{"formula": "BaGe₂", "sg": "P4₃32, #212", "case": "elements: metals", "xc": "PBEsol", "energy of the cheapest swap of two unlike atoms [eV]": 2.97}
{"formula": "Co₂ZnB₂", "sg": "Cmmm, #65", "case": "elements: metals", "xc": "r2SCAN", "energy of the cheapest swap of two unlike atoms [eV]": 1.99}
{"formula": "Cu₂SiS₃", "sg": "Cmc2₁, #36", "case": "elements: metals", "xc": "r2SCAN", "energy of the cheapest swap of two unlike atoms [eV]": 1.16}
{"formula": "Cu3MoAsSe3", "sg": "Pma2", "case": "elements: metals", "xc": "r2SCAN", "remark": "another defect is cheaper", "energy of the cheapest swap of two unlike atoms [eV]": 2.50}